TaN(001)/m-HfO2(001)/TaN(001) stack, Ta atom (bonded to 6 N at 2.13 to 2.47 Å; 2.1 Å into the electrode from the electrode's outer plane) in a stack by PBEsol ΔSCF on r2SCAN geometries (remark: atoms' shifts narrowly missed their lab check; one small model of the interface; the stack has a lower, rebuilt form) -> Ta 4f core-level shift relative to the free TaF5 molecule (solid BE from E_F, molecular BE from E_vac) -11.66 eV, Ta 4f core-level shift relative to the mean binding energy inside the electrode -0.15 eV, Ta 4f BE shift due to initial-state effects, relative to the average BE inside the electrode -0.20 eV, Ta 4f ΔBE (screening contribution, vs. electrode-interior average) 0.05 eV